Simulation summary

Crystal, Space group, Case, Functional, Result
Sc2SnN, R-3m, "(11-20) surface, 4.9 Å film", DFT (r2SCAN), average nearest-neighbour interatomic distance 2.331 angstrom; distance between the top and bottom atomic planes of the slab 3.288 angstrom; minimum nearest-neighbour distance 2.065 angstrom
BaLaPd2Sb2, P-3m1, "(11-20) surface, 9.1 Å film", DFT (r2SCAN), average nearest-neighbour interatomic distance 2.869 angstrom; distance between the top and bottom atomic planes of the slab 6.959 angstrom; minimum nearest-neighbour distance 2.706 angstrom
(001) Pd8AuZn2 surface, C2/m, 11.8 Å thick, DFT (r2SCAN), average nearest-neighbour interatomic distance 2.633 angstrom; distance between the top and bottom atomic planes of the slab 11.22 angstrom; minimum nearest-neighbour distance 2.549 angstrom
MoGaO4, I41md, "(110) surface, 6.9 Å film", DFT (r2SCAN), average nearest-neighbour interatomic distance 1.855 angstrom; distance between the top and bottom atomic planes of the slab 6.507 angstrom; minimum nearest-neighbour distance 1.782 angstrom
(100) ZrPd2Al5 surface, I4/mmm, 8.2 Å thick, DFT (r2SCAN), average nearest-neighbour interatomic distance 2.591 angstrom; distance between the top and bottom atomic planes of the slab 6.251 angstrom; minimum nearest-neighbour distance 2.470 angstrom
Ge9C, -, "(010) film, about 8 Å thick, with Sn for the outermost Ge", DFT (PBEsol), average nearest-neighbour interatomic distance 2.274 angstrom; thickness t measured between outermost atomic centres 7.726 angstrom; substituent–host nearest-neighbor distance in the film 2.651 angstrom
(110) Fe5Pt3PdNi surface, P4mm, 7.5 Å thick, DFT (PBEsol), average nearest-neighbour interatomic distance 2.530 angstrom; distance between the top and bottom atomic planes of the slab 5.765 angstrom; minimum nearest-neighbour distance 2.353 angstrom
Ra2AuO3, -, "(001) film, about 13 Å thick (on the ordered crystal's own axes), with Sr for the outermost Ra", DFT (PBEsol), average nearest-neighbour interatomic distance 2.255 angstrom; thickness t measured between outermost atomic centres 10.71 angstrom; substituent–host nearest-neighbor distance in the film 2.520 angstrom